{"formula": "NaAl2P", "sg": "P6222", "xc": "PET-OMat-S (machine-learned potential)", "remark": "doubtful: it relaxed to a cell whose proportions differ from the given one's by over 8%", "enthalpy of formation [eV/atom]": -0.07}
{"formula": "Sr2PbRuO6", "sg": "I4/m", "xc": "DFT-PBE", "enthalpy of formation [eV/atom]": -1.76}
{"formula": "Sc2GaAlO6", "sg": "P-6m2", "xc": "DFT-PBEsol", "enthalpy of formation [eV/atom]": -3.06}
{"formula": "TaW3S4Se4", "sg": "P3m1", "xc": "DFT (LDA)", "remark": "doubtful: it includes the strain energy of another functional's geometry", "enthalpy of formation [eV/atom]": -0.85}
{"formula": "CuCrTe2", "sg": "P-3m1", "xc": "PET-OMat-S (machine-learned potential)", "enthalpy of formation [eV/atom]": -0.09}
{"formula": "NiAg2", "sg": "I4/mmm", "xc": "DFT (LDA)", "enthalpy of formation [eV/atom]": 0.18}
{"formula": "PtCo2Ni", "sg": "P4/mmm", "xc": "MACE-MPA-0 (machine-learned potential)", "enthalpy of formation [eV/atom]": -0.06}
{"formula": "BeHgZn2Te4", "sg": "I-42m", "xc": "PET-OMat-S+D3(BJ) (machine-learned potential)", "enthalpy of formation [eV/atom]": -0.27}
{"formula": "Bi2LuAlO6", "sg": "R3", "xc": "RPBE", "remark": "doubtful: it includes the strain energy of another functional's geometry", "enthalpy of formation [eV/atom]": -1.96}
{"formula": "Li6CSe", "sg": "P-6m2", "xc": "DFT (r2SCAN)", "remark": "doubtful: it includes the strain energy of another functional's geometry", "enthalpy of formation [eV/atom]": -0.31}
{"formula": "FeCrGe", "sg": "P63/mmc", "xc": "DFT-PBEsol", "enthalpy of formation [eV/atom]": 0.06}
{"formula": "WSn3Se3Te5", "sg": "P3m1", "xc": "r²SCAN+rVV10", "remark": "doubtful: it includes the strain energy of another functional's geometry", "enthalpy of formation [eV/atom]": -0.01}
{"formula": "PtV2P2Br2", "sg": "C2/m", "xc": "SevenNet-l3i5 (machine-learned potential)", "enthalpy of formation [eV/atom]": -0.62}
{"formula": "Hg2AsI", "sg": "P3m1", "xc": "PET-OMat-S (machine-learned potential)", "enthalpy of formation [eV/atom]": 0.02}
{"formula": "ZnPbSeTe", "sg": "P3m1", "xc": "DFT-PBE", "enthalpy of formation [eV/atom]": -0.39}
{"formula": "In6ScBN8", "sg": "P-42m", "xc": "DFT (LDA)", "remark": "doubtful: it includes the strain energy of another functional's geometry", "enthalpy of formation [eV/atom]": -0.62}
{"formula": "CuGaOS", "sg": "P3m1", "xc": "SevenNet-l3i5 (machine-learned potential)", "enthalpy of formation [eV/atom]": -0.70}
{"formula": "Na2Cu2SeTe", "sg": "P4mm", "xc": "PET-OMat-S (machine-learned potential)", "enthalpy of formation [eV/atom]": -0.53}
{"formula": "ZnIn2SiO6", "sg": "P-6m2", "xc": "MACE-MPA-0 (machine-learned potential)", "remark": "doubtful: it includes the strain energy of another functional's geometry", "enthalpy of formation [eV/atom]": -1.81}
{"formula": "RuCoPtSi6", "sg": "Imm2", "xc": "DFT-PBEsol", "remark": "doubtful: it includes the strain energy of another functional's geometry", "enthalpy of formation [eV/atom]": -0.47}
{"formula": "AuCuGa2O4", "sg": "P-6m2", "xc": "DFT-PBEsol", "enthalpy of formation [eV/atom]": -1.30}
{"formula": "Hf3Zr2NiSn3", "sg": "P63/mcm", "xc": "DFT-PBE", "enthalpy of formation [eV/atom]": -0.49}
{"formula": "TiMoSi4", "sg": "F222", "xc": "MACE-MPA-0 (machine-learned potential)", "enthalpy of formation [eV/atom]": -0.52}
{"formula": "VReS4", "sg": "P-6m2", "xc": "PET-OMat-S (machine-learned potential)", "remark": "doubtful: it includes the strain energy of another functional's geometry", "enthalpy of formation [eV/atom]": -0.58}
{"formula": "NaLiNb2O6", "sg": "R32", "xc": "SevenNet-0 (machine-learned potential)", "enthalpy of formation [eV/atom]": -2.44}
{"formula": "HfTi3O8", "sg": "Pmmm", "xc": "DFT (r2SCAN)", "enthalpy of formation [eV/atom]": -3.46}
{"formula": "Ti3VB4", "sg": "Pm", "xc": "AM05", "remark": "doubtful: it includes the strain energy of another functional's geometry", "enthalpy of formation [eV/atom]": -0.88}
{"formula": "Zr6BiSb", "sg": "P-6m2", "xc": "DFT-PBE", "enthalpy of formation [eV/atom]": -0.29}
{"formula": "BeF2", "sg": "P6222", "xc": "DFT-PBE", "enthalpy of formation [eV/atom]": -3.26, "lab value": "BeF2 (α (hexagonal, α-quartz type)): formation enthalpy -245.4 kcal/mol, or -3.547 eV/atom (298 K, calorimetry plus transition enthalpy)"}
{"formula": "CoRu", "sg": "P3m1", "xc": "DFT-PBEsol", "enthalpy of formation [eV/atom]": 0.18}
{"formula": "fergusonite YNbO4", "sg": "C2/c", "xc": "MACE-MPA-0 (machine-learned potential)", "enthalpy of formation [eV/atom]": -3.27}
{"formula": "TiPt3Se8", "sg": "C2/m", "xc": "rev-vdW-DF2", "enthalpy of formation [eV/atom]": -0.52}